{"compound": "B1 Hf3 Ni2 Rh3", "space_group": "P-62m", "system": "neutral Ni on the Hf site (Ni_Hf), 27-site supercell", "method": "r2SCAN", "density of states N(E) averaged over approximately EF ± 0.4 eV [states/eV per atom]": 0.466}
{"compound": "Ba5 Bi2 P1", "space_group": "P-1", "system": "Se atom occupying a P lattice site (Se_P), 1 out of 4", "method": "HSEsol", "density of states N(E) averaged over approximately EF ± 0.4 eV [states/eV per atom]": 0.533}
{"compound": "Cu1 La2 Pt4 Si3", "space_group": "C222", "system": "neutral missing Si atom (V_Si) (5-fold site), 40-site supercell", "method": "r2SCAN", "density of states N(E) averaged over approximately EF ± 0.4 eV [states/eV per atom]": 0.485}
{"compound": "Al1 B17 Nb9", "space_group": "Cm", "system": "middle impurity pair", "method": "r2SCAN", "density of states N(E) averaged over approximately EF ± 0.4 eV [states/eV per atom]": 0.336, "pair interaction energy E_int (negative values indicate attraction) [eV]": -0.470}
{"compound": "Ru2CuAl3", "space_group": "P4/nmm", "system": "neutral B interstitial, 24-atom cell", "method": "r²SCAN+SOC", "density of states N(E) averaged over approximately EF ± 0.4 eV [states/eV per atom]": 0.338}
{"compound": "PdNiAu2Sn4", "space_group": "P2/m", "system": "Ge substituting for Sn (6-fold site), 1 in 16", "method": "HSE06", "density of states N(E) averaged over approximately EF ± 0.4 eV [states/eV per atom]": 0.302}
{"compound": "Rb2TcCl6 (rubidium hexachlorotechnetate(IV))", "space_group": "Fm-3m", "system": "S atom occupying a Cl lattice site (S_Cl), 1 out of 24", "method": "r2SCAN", "density of states N(E) averaged over approximately EF ± 0.4 eV [states/eV per atom]": 0.758}
{"compound": "CaPdAs2", "space_group": "P21/m", "system": "P substituting for As (4-fold site), 1 in 16", "method": "BEEF-vdW", "density of states N(E) averaged over approximately EF ± 0.4 eV [states/eV per atom]": 0.350}
{"compound": "Al1 In2 Te4", "space_group": "I-42m", "system": "neutral Al interstitial (Al_i), 28-site supercell", "method": "optB88-vdW", "density of states N(E) averaged over approximately EF ± 0.4 eV [states/eV per atom]": 0.237}
{"compound": "ordered PtSe1.75Te0.25", "space_group": "P3m1", "method": "r²SCAN-L", "density of states N(E) averaged over approximately EF ± 0.4 eV [states/eV per atom]": 0.280}
{"compound": "L12 TiPd3", "space_group": "Pm-3m", "system": "Ga atom occupying a Ti lattice site (Ga_Ti), 1 out of 8", "method": "r2SCAN", "remark": "doubtful", "density of states N(E) averaged over approximately EF ± 0.4 eV [states/eV per atom]": 0.277}
{"compound": "Ba1 In6 Pt4", "space_group": "P-6m2", "system": "neutral missing In atom (V_In) (12-fold site), 33-site supercell", "method": "HSE06", "density of states N(E) averaged over approximately EF ± 0.4 eV [states/eV per atom]": 0.336}
{"compound": "Ge1 S2 Sc4", "space_group": "P2_1/m", "system": "Pb atom occupying a Ge lattice site (Pb_Ge), 1 out of 4", "method": "HSEsol", "density of states N(E) averaged over approximately EF ± 0.4 eV [states/eV per atom]": 0.461}
{"compound": "Pd13 Te3", "space_group": "Fd-3m", "method": "PBEsol", "density of states N(E) averaged over approximately EF ± 0.4 eV [states/eV per atom]": 0.616}
{"compound": "Nb4 O5", "space_group": "P4_2/nmc", "system": "As atom occupying an O lattice site (As_O) (site 2 of 2), 1 out of 20", "method": "PBEsol", "density of states N(E) averaged over approximately EF ± 0.4 eV [states/eV per atom]": 0.324}
{"compound": "RbCuTe3", "space_group": "C2/c", "system": "Cd substituting for Cu, 1 in 6", "method": "r²SCAN+SOC", "density of states N(E) averaged over approximately EF ± 0.4 eV [states/eV per atom]": 0.341}
{"compound": "C4 Mo1 Si3", "space_group": "Pmm2", "system": "neutral missing Mo atom (V_Mo), 32-site supercell", "method": "r²SCAN+SOC", "density of states N(E) averaged over approximately EF ± 0.4 eV [states/eV per atom]": 0.260}
{"compound": "C2 P1 Ta4 Zn1", "space_group": "P-6m2", "system": "In atom occupying a Zn lattice site (In_Zn), 1 out of 4", "method": "optB88-vdW", "density of states N(E) averaged over approximately EF ± 0.4 eV [states/eV per atom]": 0.337}
{"compound": "Al6 Ca1 Pt4", "space_group": "P-6m2", "method": "r2SCAN", "density of states N(E) averaged over approximately EF ± 0.4 eV [states/eV per atom]": 0.349}
{"compound": "Cu2 In1 Ir1 Sc4", "space_group": "C2/m", "method": "LDA", "density of states N(E) averaged over approximately EF ± 0.4 eV [states/eV per atom]": 0.677}
{"compound": "Al8 In1 Sr5", "space_group": "R-3m", "system": "Ca atom occupying a Sr lattice site (Ca_Sr) (18-fold site), 1 out of 20", "method": "HSE12", "density of states N(E) averaged over approximately EF ± 0.4 eV [states/eV per atom]": 0.338}
{"compound": "Au6 Mg1", "space_group": "P4/mmm", "method": "rev-vdW-DF2", "density of states N(E) averaged over approximately EF ± 0.4 eV [states/eV per atom]": 0.282}
{"compound": "InGaNAs", "space_group": "Cm", "method": "r²SCAN+D4", "density of states N(E) averaged over approximately EF ± 0.4 eV [states/eV per atom]": 0.106}
{"compound": "HfTaSeTe3", "space_group": "Pm", "method": "rVV10", "density of states N(E) averaged over approximately EF ± 0.4 eV [states/eV per atom]": 0.494}
{"compound": "Pt2 Rh5", "space_group": "I4/mmm", "method": "r²SCAN+SOC", "density of states N(E) averaged over approximately EF ± 0.4 eV [states/eV per atom]": 1.377}
{"compound": "Cu8 In3 Sn1", "space_group": "Cm", "system": "neutral interstitial N (N_i), 36-site supercell", "method": "r2SCAN", "density of states N(E) averaged over approximately EF ± 0.4 eV [states/eV per atom]": 0.246}
{"compound": "Ga3 Hf3 Zn1", "space_group": "C2/m", "method": "r²SCAN+SOC", "density of states N(E) averaged over approximately EF ± 0.4 eV [states/eV per atom]": 0.455}
{"compound": "Sc2Ti2N3", "space_group": "P-1", "system": "O substituting for N (next to 4 Sc and 2 Ti), 1 in 15", "method": "HSE06", "density of states N(E) averaged over approximately EF ± 0.4 eV [states/eV per atom]": 0.277}
{"compound": "Ti2AgAl3", "space_group": "C2/m", "system": "Cu substituting for Ag, 1 in 6", "method": "PBEsol", "density of states N(E) averaged over approximately EF ± 0.4 eV [states/eV per atom]": 0.526}
{"compound": "Hf1 In2 Pt4 Sc1", "space_group": "P-6m2", "system": "neutral In on the Pt site (In_Pt) (next to 1 Hf, 3 In, 4 Pt and 3 Sc), 32-site supercell", "method": "r²SCAN+SOC", "density of states N(E) averaged over approximately EF ± 0.4 eV [states/eV per atom]": 0.418}
{"compound": "Ta2Si (ditantalum silicide)", "space_group": "Pnma", "system": "neutral missing Si atom (V_Si), 24-site supercell", "method": "OFR2", "density of states N(E) averaged over approximately EF ± 0.4 eV [states/eV per atom]": 0.439}
{"compound": "orthorhombic ruthenium diboride", "system": "P atom occupying a B lattice site (P_B), 1 out of 16", "method": "rev-vdW-DF2", "density of states N(E) averaged over approximately EF ± 0.4 eV [states/eV per atom]": 0.285}